We ran B3LYP-D4/C-PCM with 12 explicit outer waters on aqueous [Fe(CH2N5)(OH)(H2O)4] (octahedral, quintet, ligand bound by 1 ring N; ligand, in any protonation state: 5-aminotetrazolate) and found that its mean bond length from Fe to the ligand's ring N is 2.157 Å, its mean bond length from Fe to hydroxide is 2.016 Å, its mean bond length from Fe to water is 2.262 Å, its number of hydrogen bonds donated to the outer waters is 7 and its number of hydrogen bonds accepted from the outer waters is 7.